RPBE//rev-vdW-DF2 run on Ni(111) with adsorbed CH3CH2CH (remark: the same calculation in rev-vdW-DF2 missed its lab check) finished: reaction energy of formation from gaseous CH4 and gaseous H2 = 2.95 eV
r²SCAN+rVV10//rev-vdW-DF2 run on Al(Me-amd)(CH3) adsorbed on Ru(0001), Me-amd: N,N'-dimethylacetamidinate (remark: the same calculation in rev-vdW-DF2 missed its lab check) finished: formation energy w.r.t. Al(s) + CH4(g) + NH3(g) + H2(g) = 1.71 eV
optB88-vdW//rev-vdW-DF2 run on (CH3)3CNH(ads) on TaSi2(10-12) with Si termination (remark: the same calculation in rev-vdW-DF2 missed its lab check) finished: formation energy (gas-phase references: CH4, NH3, H2) = 1.05 eV
HISS run on one added water molecule (whole or as two hydroxyls) in amorphous Ga-Zn oxide (Ga:Zn = 2:1), at a site beside a void where it rests at charge 0 as two hydroxyls, with O bonded to Ga at 1.87 Å, Zn at 2.06 Å, and O bonded to Ga at 1.88 Å, Zn at 2.05 Å, Fermi level at the conduction band minimum, against water vapour (remark: a learned potential made the glass; not checked against measurements, and a related check on crystals missed; without dispersion; one site in one model) finished: defect formation energy, q = 0 = -0.81 eV
r²SCAN+rVV10//rev-vdW-DF2 run on Cu(111) with adsorbed CHCC (remark: the same calculation in rev-vdW-DF2 missed its lab check) finished: reaction energy of formation from gaseous CH4 and gaseous H2 = 6.16 eV
RPBE//rev-vdW-DF2 run on W(110) with adsorbed AlCl2 (remark: the same calculation in rev-vdW-DF2 missed its lab check; a pose with a barely broken bond is lower; some starts fell apart, so it may be short-lived) finished: formation energy w.r.t. Al(s) + HCl(g) + H2(g) = -2.85 eV
HSE06 hybrid DFT run on amorphous indium gallium zinc oxide (In:Ga:Zn = 2:1:2 in atomic ratio) with interstitial oxygen, at a site where it rests at charge 0 as a peroxide ion, with O bonded to Zn at 1.99 Å, Zn at 2.05 Å, and O bonded to Ga at 2.10 Å, In at 2.24 Å, Zn at 2.25 Å, Fermi level at the conduction band minimum, against ½O2 (remark: a learned potential made the glass; not checked against measurements, and a related check on crystals missed; one site in one model) finished: defect formation energy, q = 0 = 0.85 eV, defect formation energy, q = -2 = -0.54 eV
r²SCAN+rVV10//rev-vdW-DF2 run on NH2NH(ads) on F-precovered Mo(110) with an F areal density of 7.1 × 10^14 cm⁻², surface cell area 1.12 nm² (remark: the same calculation in rev-vdW-DF2 missed its lab check on clean surfaces; the layer rearranges into a higher form than its reference, and a lower one may exist) finished: reaction energy of formation from gaseous NH3 and gaseous H2 = -0.22 eV, coverage-induced change in adsorption energy from the clean surface (positive if weaker) = 0.13 eV